Simulation summary

We ran scalar-relativistic r²SCAN on an isolated pair of neutral He and Re atoms (lowest electronic state found) and found that its HOMO level at 0.1 Å separation is -5.15 eV, its HOMO level at 0.125 Å separation is -5.13 eV, its HOMO level at 0.15 Å separation is -5.12 eV, its HOMO level at 0.2 Å separation is -5.02 eV, its HOMO level at 0.25 Å separation is -5.01 eV and its HOMO level at 0.3 Å separation is -4.99 eV.

We ran HSE06 on r²SCAN geometries on a Zn atom (bonded to 3 O; 2.26 Å from the defect) at interstitial H (charge -1; as H on metal; nearest metals In at 1.9 Å, Zn at 2.1 Å, Ga at 2.1 Å, Zn at 2.3 Å and In at 3.1 Å) in amorphous form of InGaZnO$_4$ (remark: such values missed their lab check; a learned potential made the glass; usually not the lowest form at this charge) and found that its ⁶⁷Zn NMR quadrupolar coupling parameter C_Q is 51.3 MHz.

We ran HSE06-D3(BJ)//r²SCAN+rVV10 on the reaction H* + H* → H2(g) (recombinative desorption) at neighbouring atoms of two dimers in one row (Si-H and Si-H) on otherwise clean Si(001)-(2×1) with one Ge substituent in the nearest equivalent top site unbonded to the site (2.36 nm² surface cell) (remark: r2SCAN+rVV10 missed its lab check on barriers; a bare dimer is flat rather than buckled in some state) and found that its energy barrier is 2.22 eV and its reverse barrier height with respect to the products in their adsorbed state is 0.14 eV.

We ran rev-vdW-DF2//r²SCAN+rVV10 on MoCl5 adsorbed on a full inhibitor layer of hexafluoroacetylacetone (enol) (bound by Hhfac → C5HO2F6* + ½ H2; 2.0 per nm²), less one molecule per cell, on bare W(110) (1.48 nm² cell) (remark: not checked against measurements) and found that its E$_{ads}$ of the molecule (negative = bound) is -5.19 eV.